DFT results

reaction Rh(MeCp)(chd)* + O* → Rh(MeCp)* + cyclo[CH(O)CH2CH2CHCHCH]* on Rh(111) precovered with 7.6 O per nm², 1.57 nm² cell, chd: 1,3-cyclohexadiene | harmonic transition-state theory on r²SCAN+rVV10//rev-vdW-DF2 (remark: the same calculation in rev-vdW-DF2 missed its lab check on clean surfaces' barriers; includes a transfer of charge that depends on the cell, and is probably overstated; the layer has a lower arrangement that the search missed; the layer rearranges into a higher form than its reference, and a lower one may exist; the search may have missed a lower arrangement of the layer; the path may rise further; only an estimate, as no saddle converged; the slab's lower magnetic state isn't used; may be too fast, as any rise to the separated fragments isn't counted) | log10 of the forward rate coefficient in s⁻¹ per surface site at 200 °C, for unit coverages of the reactants: -1.6 | log10 of the forward rate coefficient in s⁻¹ per surface site at 300 °C, for unit coverages of the reactants: 0.9 | log10 of the forward rate coefficient in s⁻¹ per surface site at 400 °C, for unit coverages of the reactants: 2.6